4H-SiC (P63mc), interstitial H, net spin 0 μB at charge +1 and 1 μB at charge 0 by r²SCAN (remark: a lower electronic state was found; one charge is never the lowest (negative U); one vibration describes it poorly; such values missed their lab check) => Huang Rhys factor (charge +1, from the geometry of charge 0) 16, effective phonon energy (charge +1, along the +1/0 configuration coordinate) 150 meV, effective phonon energy (charge 0, along the +1/0 configuration coordinate) 71 meV
a-SiCN:H (39 at.% H, Si36N22C28H54), one Kr atom, guest in the most stable position of one cell, its centre 2.17 Å from the nearest atom of the empty glass, nearest guest–host pair Kr–H at 2.80 Å by PBE0-D3(BJ) on r²SCAN+rVV10 geometries (remark: not checked against measurements; the glass is a bond-switching model) => solution energy (from the free gas, negative if bound) -0.14 eV
low-density a-InGaZnO4 model with ρ = 5.53 g·cm⁻³, O atom (bonded to 1 Ga and 3 Zn; 2.33 Å from the defect) at an O vacancy (charge 0; the missing O was bonded to 2 Ga and 3 Zn; nearest metals Zn at 1.7 Å, Ga at 1.7 Å, Ga at 2.3 Å, Zn at 2.4 Å and Zn at 2.5 Å) by HSE06 on r²SCAN geometries (remark: such values missed their lab check; a learned potential made the glass) => quadrupole coupling C_Q of ¹⁷O -2.08 MHz
amorphous carbon-doped silicon oxide (SiCOH) with a methyl/Si molar ratio of two thirds (represented by Si27C18O45H54), reaction Si-O + H2 → Si-H + H-O of one molecule with one Si-O bond, a single typical 1.64 Å bond between the attacked Si (bound to 3 O, 1 C) and the leaving O (bound to 2 Si, bond angle 134°) by transition-state theory on r²SCAN+rVV10 (remark: not checked against measurements; the glass is a bond-switching model; no tunnelling or back reaction) => log10 of the prefactor in s⁻¹ (including the zero-point term, 900 °C) 10.0
reaction Ni(CO)(PH3)(g) + e⁻ → Ni(PH3)⁺(g) + CO(g) + 2e⁻ by ωB97M-V//ωB97X-D3(BJ) (remark: not checked against measurements; unsure, as CCSD(T) disagrees) => thermochemical threshold energy at 0 K 7.87 eV
RuH2 surface species on a RuAl(100) slab with aluminum termination by rev-vdW-DF2 => net Bader charge on the adsorbate -2.28 e, work function change on adsorption (one adsorbate per 1.07 nm²) 0.44 eV, highest harmonic wavenumber of the adsorbate 1640 cm-1
hydroxylated monoclinic ZrO2 (-111) surface with a bridging OH density of 4.5 nm⁻², reaction [C2H3O2]* + Zr(NMe2)4 → NMe2* + [C2H3O2]Zr(NMe2)3* (Zr(NMe2)4 = tetrakis(dimethylamido)zirconium) at a full inhibitor layer of acetic acid (bound by AcOH + OH* → C2H3O2* + H2O; 4.5 per nm²), less one molecule per cell,, in-plane cell area 1.33 nm² by r²SCAN+rVV10 (remark: not checked against measurements; in the adsorbed product the ligand only bridges to the surface) => reaction energy (from the separated reactants to the adsorbed products) -0.72 eV
(2×1) Si(100) with one chlorine atom chemisorbed on each atom of the surface dimers, etch step (*Si)2(*SiCl)SiCl + HCl(g) → (*Si)(*SiCl)SiCl2 + *SiH (HCl breaking the Si-Si back bond; biaxially strained by +2%), A_cell = 1.23 nm² by rev-vdW-DF2//r²SCAN+rVV10 (remark: r2SCAN+rVV10 missed its lab check on barriers) => activation barrier (from the adsorbed state) 1.34 eV, transition-state energy (relative to the separated reactants) 1.19 eV, reverse barrier 1.18 eV, overall barrier (largest rise from any state to a later one) 1.34 eV
clean TiN(100), surface Ti atom (bonded to 5 N, and to C of the adsorbate; 0.1 Å below the adsorbate-free surface's top heavy atom) beside intact adsorbed GaMe3, coverage 0.86 × 10¹⁴ cm⁻² by RPBE ΔSCF on r²SCAN+rVV10 geometries (remark: its lab check passed, but had no case like this; its calibration, in a metal, may not carry over) => core-level Ti 2p3/2 binding energy (from the Fermi level, calibrated to one measured line) 454.81 eV
monoclinic HfO2 (P21/c), interstitial Ag, net spin 1 μB at charge +2 and 0 μB at charge +1 by r²SCAN (remark: this method missed its lab check) => transition level above valence band (+2/+1) 0.92 eV, transition level below conduction band (+2/+1) 3.67 eV
gas-phase oxidative addition Rh(C2H4)Cp + H2 → RhH2(C2H4)Cp by ωB97M-V//ωB97X-D3(BJ) => Eckart tunneling factor at the highest transition state (100 °C) 1, Eckart tunneling factor at the highest transition state (200 °C) 1, Eckart tunneling factor at the highest transition state (300 °C) 1, Eckart tunneling factor at the highest transition state (400 °C) 1
zincite (zinc(II) oxide), Cr_Zn defect, growth conditions chosen to minimise the dopant's formation energy, chemical potentials of -1.46 eV (Cr) and 0 eV (Zn) referenced to the elements by r²SCAN with HSE06 band edges (remark: not checked against measurements) => formation energy with Fermi level at valence band top (charge +2) -2.55 eV, formation energy with Fermi level at valence band top (charge +1) -0.77 eV, formation energy with Fermi level in mid gap -0.01 eV
the gas-phase reaction GaH2Et → GaH3 + C2H4 by CCSD(T)//PBE0-D3(BJ) (remark: the same calculation in ωB97M-V missed its lab check) => activation enthalpy at 298 K (one step) 134.9 kJ/mol
the reaction SiBr2* → SiBr* + Br* on Si-terminated tetragonal MoSi2(112) by harmonic transition-state theory on rev-vdW-DF2 (remark: this method missed its lab check on barriers; the surface itself rearranges) => log10 of the backward rate constant in s⁻¹ (300 °C, per site at unit coverages) 8.0
H–N bond cleavage in adsorbed NH, leaving H* and N*, on NiSi(111) with mixed Ni/Si termination by harmonic transition-state theory on r²SCAN+rVV10//rev-vdW-DF2 (remark: the same calculation in rev-vdW-DF2 missed its lab check on barriers) => log10 of the forward rate constant in s⁻¹ (200 °C) -2.2, log10 of the forward rate constant in s⁻¹ (300 °C) 0.5, log10 of the forward rate constant in s⁻¹ (400 °C) 2.4, log10 of the backward rate constant in s⁻¹ (300 °C, per site at unit coverages) 1.1
CHCO(ads) → CHC(ads) + O(ads) on the Mo(110) surface by RPBE//rev-vdW-DF2 => activation barrier from the adsorbed reactant 0.90 eV
OH-terminated amorphous SiO2 (4.1 OH nm⁻²), reaction Mo(CO)6 → Mo(CO)5* + CO at a full inhibitor layer of HCOOH (bound by HCOOH + OH* → CHO2* + H2O; 4.1 per nm²), in-plane cell area 1.45 nm² by r²SCAN+rVV10 (remark: not checked against measurements; one patch of a glass that a learned potential made; the slab has a lower form) => reaction energy (from the separated reactants to the adsorbed products) 0.61 eV
triclinic HZO (P-1, no. 2), Er_Zr defect, ordered alloy by DD-RSH-CAM (remark: a charge may not be stable; this method missed its lab check; 4f levels left out) => transition level above valence band (+1/-1) 1.57 eV, transition level below conduction band (+1/-1) 4.95 eV
reaction CoCl2(PH3)(g) + e⁻ → CoCl(PH3)⁺(g) + Cl(g) + 2e⁻ by PBE0-D3(BJ)//ωB97X-D3(BJ) (remark: not checked against measurements) => thermochemical threshold energy at 0 K 11.06 eV
cyclo[CH2CHCHCHCH2CHCHCH]* on Al-terminated θ-CuAl2(001) by RPBE//rev-vdW-DF2 (remark: the same calculation in rev-vdW-DF2 missed its lab check) => formation energy (against CH4(g) and H2(g)) 9.77 eV
bare (111) face of copper, reaction HfCp(NMe2)3 → C11H22HfN3* + H* (by C-H scission; HfCp(NMe2)3 = (cyclopentadienyl)tris(dimethylamido)hafnium) at a full inhibitor layer of CF3COOH (bound by CF3COOH → C2O2F3* + ½ H2; 6.1 per nm²), in-plane cell area 1.48 nm² by optB88-vdW//r²SCAN+rVV10 (remark: not checked against measurements; a surface atom is drawn up, over an unknown barrier; the inhibitors move aside, over an unknown barrier) => reaction energy (from the separated reactants to the adsorbed products) 0.71 eV
gas-phase ion-pair formation e⁻ + CH3CF=CH2 → CH2=CF⁻ + CH3⁺ + e⁻, parent molecule: 2-fluoropropene by B2GP-PLYP-D3(BJ)//ωB97X-D3(BJ) (remark: not checked against measurements) => thermochemical threshold energy at 0 K 12.80 eV
bare W(110), bis(ethylcyclopentadienyl)ruthenium adsorbed on a full inhibitor layer of aniline (bound by aniline → C6H6N* + ½ H2; 2.0 per nm²), less one molecule per cell,, 1.48 nm² cell, gas at 10 Pa by transition-state theory on optB88-vdW//r²SCAN+rVV10 (remark: not checked against measurements; with estimated vibrations) => log10 of the equilibrium fractional coverage by the intact molecule, ignoring reactions (250 °C) 0.0
an N dangling bond (backed by three Ga) near the interface of SiO2 on the polar faces of GaN, 1.0 Å into the GaN from interface 2, the N face, (000-1), of GaN against SiO2, total charge 0, reaction: N• + H2 → N-H + H by r²SCAN (remark: one path at one site in one model; the reactants have a lower arrangement; the products have a lower arrangement; not checked against measurements) => reaction energy (final less initial state) -0.54 eV